Calculated properties

1. Y₂AuZn [Fm-3m]: BLYP electronic density of states near the Fermi level (within about 0.2 eV) 0.738 states/eV per atom, average Fermi velocity 4.102 10⁵ m/s, Hill shear modulus 24.63 GPa, VRH Young's modulus 65.99 GPa, single-crystal elastic constant C11 91.07 GPa, single-crystal elastic constant C12 57.20 GPa
2. PdZn₈ [I4/mmm], on the lattice of PdAu8: SG4 electronic density of states near the Fermi level (within about 0.2 eV) 0.381 states/eV per atom
3. La₅Ag₄Cd [P4/mmm], +2% biaxial strain in the (001) plane, other dimensions held: vdW-DF-cx electronic density of states near the Fermi level (within about 0.2 eV) 1.167 states/eV per atom
4. Ag6HgGa [P4/mmm]: vdW-DF3-opt2 electronic density of states near the Fermi level (within about 0.2 eV) 0.321 states/eV per atom